DFT results

N$_4$WZn$_3$ (space group P$\bar{4}$3m); r2SCAN meta-GGA; net spin moment 0.00 μB/atom
B$_5$F$_3$GeO$_7$ (space group Cmc2$_1$); r2SCAN meta-GGA; net spin moment 0.00 μB/atom
α-caesium lead triiodide (space group Pm$\bar{3}$m); r2SCAN meta-GGA; net spin moment 0.00 μB/atom
TiNbIn (space group I4mm); r2SCAN+rVV10; net spin moment 0.00 μB/atom
NbCoP2 (space group P-6m2); DFT (PBEsol); net spin moment 0.00 μB/atom
AgLaNb$_4$O$_{12}$ (space group P2); r2SCAN meta-GGA; net spin moment 0.00 μB/atom
Ni$_3$Sn (space group P6$_3$/mmc); r2SCAN meta-GGA; net spin moment 0.00 μB/atom
C$_2$NTh$_3$ (space group P$\bar{3}$m1); r2SCAN meta-GGA; net spin moment 0.00 μB/atom
niobium dioxide fluoride (space group P$\bar{6}$m2); r2SCAN meta-GGA; net spin moment 0.00 μB/atom
AlF$_4$O$_2$Re (space group P4/mmm); r2SCAN+rVV10; net spin moment 0.00 μB/atom
Ni5Be3Si4 (space group R3m); r2SCAN meta-GGA; net spin moment 0.00 μB/atom
AtOSc (space group Pmmn); r2SCAN+D4; net spin moment 0.00 μB/atom
C$_4$CuLiO$_4$ (space group I$\bar{4}$); r2SCAN meta-GGA; net spin moment 0.00 μB/atom
Be$_2$CaSi$_2$ (space group I4/mmm); DFT (PBEsol); net spin moment 0.00 μB/atom
As2TeI (space group R-3m); rev-vdW-DF2; net spin moment 0.00 μB/atom
BiBrPo (space group P$\bar{3}$m1); r2SCAN+rVV10; net spin moment 0.00 μB/atom